{"compound": "orthorhombic germanium disulphide", "space_group": "Fdd2, #43", "system": "V(S)^{×} center, Wyck. 16b, frac. coords. 0.09 0.27 0.41, S-rich environment", "method": "r²SCAN+rVV10", "unrelaxed E_form [eV]": 2.26, "net moment change [μ_B]": 0.0}
{"compound": "BaBi2O6", "space_group": "P-31m, #162", "system": "(10-10) face, terminated by a half layer of BaO2, with Bi beneath", "method": "r²SCAN", "E − E_VBM of occupied surface states [eV]": 0.43, "half the trace of the surface stress tensor (tensile positive) [N/m]": 0.2}
{"compound": "Cd3MgO4", "space_group": "Pmmm, #47", "system": "In(Cd) center, 2t site (0.5, 0.5, 0.24), most favourable chemical-potential limit", "method": "r²SCAN with HSE06 band edges", "remark": "further charges may be stable; Its formation energy is below zero at every Fermi level, so either the crystal takes up this defect in bulk, or a competing phase that would limit it isn't listed", "ΔEf(q = +1) with the Fermi energy at the VBM [eV]": -2.12, "ΔEf(q = 0) with the Fermi energy at the VBM [eV]": -0.83}
{"compound": "LuBiO4", "space_group": "C2/c", "system": "Bi and Lu on each other's sites, charge: 0", "method": "r²SCAN", "formation energy of a pair of neighbouring anti-site defects [eV]": 1.28}
{"compound": "LaYZn2As2O2", "space_group": "P4mm", "system": "Mg on Y's site", "method": "r²SCAN with HSE06 band edges", "transition level ε(0/−1) measured from the VBM [eV]": 0.01, "transition level ε(0/−1) measured down from the CBM [eV]": 1.56}
{"compound": "CrF8Sc2", "space_group": "C2/m, #12", "system": "(010) face, terminated by 2 F, with Sc2CrF4 beneath", "method": "r²SCAN+U", "half the trace of the surface stress tensor (tensile positive) [N/m]": 1.3}
{"compound": "Mo4O15Y2", "space_group": "P21/c, #14", "system": "H(i) center, Δμ at the growth limit of lowest defect ΔHf", "method": "r²SCAN with HSE06 band edges", "remark": "further charges may be stable", "midgap formation energy [eV]": -0.05}
{"compound": "Co2Na7O6Rb", "space_group": "C2/m, #12", "system": "(001) face, terminated by a half layer of Rb, with NaO beneath, from the bulk band edges", "method": "r²SCAN+U", "electron affinity (EA) [eV]": 0.48}
{"compound": "B-ditantalum pentoxide", "space_group": "C2/c, #15", "system": "Mn(Ta) center", "method": "HSE06", "transition level ε(+1/0) measured from the VBM [eV]": 0.79, "transition level ε(+1/0) measured down from the CBM [eV]": 3.91, "transition level ε(0/−1) measured from the VBM [eV]": 1.18, "transition level ε(0/−1) measured down from the CBM [eV]": 3.52, "transition level ε(−1/−2) measured from the VBM [eV]": 2.32, "transition level ε(−1/−2) measured down from the CBM [eV]": 2.38}
{"compound": "β-trisilicon tetranitride", "system": "(C(N)–O(i)) defect complex", "method": "PBE0", "binding energy Eb ((C(N)–O(i))^{••} formed from C(N)^{•} + O(i)^{•}, positive = bound) [eV]": 2.60, "binding energy Eb ((C(N)–O(i))^{•} formed from C(N)^{•} + O(i)^{×}, positive = bound) [eV]": 2.07, "binding energy Eb ((C(N)–O(i))^{×} formed from C(N)^{×} + O(i)^{×}, positive = bound) [eV]": 1.90, "binding energy Eb ((C(N)–O(i))′ formed from C(N)′ + O(i)^{×}, positive = bound) [eV]": 2.53}
{"compound": "CaPt5", "space_group": "P6/mmm, #191", "system": "(10-11) face, terminated by a half layer of Pt, with Pt and Pt beneath and, on the other side, terminated by a half layer of Pt, with CaPt2 beneath", "method": "r²SCAN", "surface energy γ̄ (mean of top and bottom surfaces) [J m⁻²]": 1.79, "average isotropic surface stress (positive = tensile) [N/m]": 1.7}
{"compound": "C16H12K2O6", "space_group": "P21/c, #14", "system": "N(O) center, position 4e, fractional coordinates 0.42, 0.24, 0.42, with the crystal's decomposition phases as atomic reservoirs", "method": "r²SCAN+rVV10 with HSE06 band edges", "midgap formation energy [eV]": 1.18}
{"compound": "fluorite-type gold dialuminide", "system": "single barium impurity atom", "method": "r²SCAN", "remark": "it replaces Al", "E_sol at the solubility limit [eV]": 4.01, "volume change ΔV [Å³ per solute atom]": 30.5, "vacancy–solute binding energy at the most strongly binding neighbor site [eV]": 2.11}
{"compound": "C4HfTa3", "space_group": "Pm-3m, #221", "system": "V(Hf)^{×} center, at the Hf-rich extreme", "method": "r²SCAN", "unrelaxed E_form [eV]": 6.20, "net moment change [μ_B]": 0.0}
{"compound": "MgO (magnesium monoxide)", "system": "interstitial chlorine (Cl(i)) diffusion, -1 charge state", "method": "CCSD(T) embedded in RPA+", "remark": "this method missed its lab check", "migration barrier in all three dimensions [eV]": 0.98}
{"compound": "HgMg3Se4", "space_group": "P-43m, #215", "system": "Li(Hg) center", "method": "r²SCAN+rVV10 with HSE06 band edges", "remark": "further charges may be stable", "transition level ε(0/−1) measured from the VBM [eV]": 0.63, "transition level ε(0/−1) measured down from the CBM [eV]": 1.70}
{"compound": "CuGaSSe", "space_group": "I212121, #24", "system": "Si(Ga) center", "method": "DD-RSH-CAM", "transition level ε(+1/0) measured from the VBM [eV]": 2.28, "transition level ε(+1/0) measured down from the CBM [eV]": 0.02}
{"compound": "zinc-blende GaP", "space_group": "F-43m", "system": "Si on P's site", "method": "r²SCAN with HSE06 band edges", "transition level ε(0/−1) measured from the VBM [eV]": 0.21, "transition level ε(0/−1) measured down from the CBM [eV]": 2.05, "measured": "GaP (F-43m): defect level above the valence band 204 meV (for Si, acceptor, P site, ground state), defect level above the valence band 0.204 eV (for Si, acceptor, luminescence)"}
{"compound": "Lu2O6W", "space_group": "P212121, #19", "system": "Lu(W) center", "method": "r²SCAN with HSE06 band edges", "remark": "further charges may be stable", "unpaired electron count at charge -2": 1, "unpaired electron count at charge -3": 0.00}
{"compound": "alpha-quartz SiO2", "space_group": "P3221", "system": "Ga on Si's site next to P on Si's site", "method": "HSE06", "magnetic moment (q = +1) [μ_B]": 1, "magnetic moment (q = 0) [μ_B]": 0}
{"compound": "AlVO4", "space_group": "P-1", "system": "interstitial H", "method": "r²SCAN with HSE06 band edges", "PL FWHM (300 K, hole capture, initial charge 0) [eV]": 0.73}
{"compound": "M'-LuTaO4", "space_group": "P2/c", "system": "(010) surface, ending in 2 O over Lu", "method": "r²SCAN", "surface energy per unit area [J m⁻²]": 0.81}
{"compound": "Hf3SiO8", "space_group": "P-43m", "system": "(100) surface, ending in 2 O over 2 Hf, from the bulk band edges", "method": "HSE06", "electron affinity (EA) [eV]": 2.79}
{"compound": "BiCuGdO4", "space_group": "I4mm, #107", "method": "r²SCAN+rVV10", "energy above the ground-state hull [meV/atom]": 26, "crystal binding energy relative to isolated atoms [eV per atom]": 5.25, "density ρ [g cm⁻³]": 8.80, "E_form (SOC) [eV per atom]": -1.989}
{"compound": "AgBaSe3Y", "space_group": "Cmcm, #63", "system": "V(Se) center, crystallographic site 8f, atomic coordinates (0, 0.36, 0.05)", "method": "HSE06", "remark": "further charges may be stable", "transition level ε(+2/+1) measured from the VBM [eV]": 0.85, "transition level ε(+2/+1) measured down from the CBM [eV]": 1.22, "transition level ε(+1/0) measured from the VBM [eV]": 1.19, "transition level ε(+1/0) measured down from the CBM [eV]": 0.88}
{"compound": "Ag2Ga2TeS3", "space_group": "C2", "system": "F on S's site, site 4c at 0.25 0.71 0.7", "method": "r²SCAN with HSE06 band edges", "0–0 transition energy for hole capture starting from charge state -1 [eV]": 1.34, "reorganisation energy λ for hole capture by a centre of charge -1 [eV]": 0.44, "mean phonon energy Eph for capture of a hole by the -1 charge state [meV]": 18, "classical hole capture barrier (q = -1) [eV]": 0.46, "luminescence band maximum for radiative capture of a hole by the defect with charge -1 [eV]": 0.90, "PL FWHM (300 K, hole capture, initial charge -1) [eV]": 0.36}
{"compound": "Hg2Rb2SnTe4", "space_group": "C2/m, #12", "system": "Li(Hg) center, Δμ at the growth limit of lowest defect ΔHf", "method": "r²SCAN+rVV10 with HSE06 band edges", "remark": "further charges may be stable", "midgap formation energy [eV]": -0.09}
{"compound": "Ga4Sn3Sr11", "space_group": "Fm-3m, #225", "system": "single silicon impurity atom", "method": "r²SCAN", "remark": "it replaces Sr; with a chemical potential of 0.0 eV for the replaced atom", "ΔH_sol (elemental solute reference) [eV]": -1.68}
{"compound": "KNaTe", "space_group": "Pnma, #62", "system": "K(i) center", "method": "r²SCAN+rVV10 with HSE06 band edges", "transition level ε(+1/0) measured from the VBM [eV]": 2.84, "transition level ε(+1/0) measured down from the CBM [eV]": 0.06}
{"compound": "Mo3Si4Tm2", "space_group": "P21/c, #14", "system": "(001) face, terminated by a half layer of Mo, with Tm beneath", "method": "r²SCAN", "work function [eV]": 3.58}
{"compound": "Ba3CF7O3Sc", "space_group": "Cmcm, #63", "system": "V(F) center, 16h position, fractional coordinates 0.12, 0.24, 0.5, optimal growth conditions for forming this defect", "method": "r²SCAN with HSE06 band edges", "ΔEf(q = +1) with the Fermi energy at the VBM [eV]": -3.11, "ΔEf(q = 0) with the Fermi energy at the VBM [eV]": 2.67, "ΔEf(q = -1) with the Fermi energy at the VBM [eV]": 9.19}
{"compound": "F5SVZn", "space_group": "P-1, #2", "system": "(100) face, terminated by a half layer of F, with a half layer of F, a half layer of V, a half layer of F, F, a half layer of F and S beneath", "method": "r²SCAN", "surface energy per unit area [J m⁻²]": 0.32}